Simulation summary

Calculations on TaTiPtAl3 (space group P6_3mc) with vdW-DF3-opt1 yield a D(E) averaged from about 0.4 eV below to about 0.4 eV above E_F of 0.708 states/eV per atom. Calculations on PdAu (space group Imma) with r2SCAN meta-GGA (remark: doubtful: the k-mesh, or the interpolation on it, may be too coarse) yield a D(E) averaged from about 0.4 eV below to about 0.4 eV above E_F of 0.803 states/eV per atom. Calculations on CuSn2Sb3 (space group Cm) with vdW-DF yield a D(E) averaged from about 0.4 eV below to about 0.4 eV above E_F of 0.221 states/eV per atom. With HSE06 hybrid DFT, we obtain for Zr4NiGa (space group P4/mcc) (at 12 GPa) a D(E) averaged from about 0.4 eV below to about 0.4 eV above E_F of 0.786 states/eV per atom.